| compound | symmetry | theory | remark | hole conductivity effective mass (directional harmonic mean) [m0] |
|---|---|---|---|---|
| Ba2ScAuO4 | P4/mmm | r2SCAN+D3(BJ)-ATM | - | 0.978 |
| SnGeSi8 | Cm | N12 | - | 0.215 |
| Cd2La4SrBaO10 | I422 | r2SCAN+D3(BJ)-ATM | doubtful | 1.251 |
| PuCs2Br6 | P-3m1 | HISS | doubtful | 1.773 |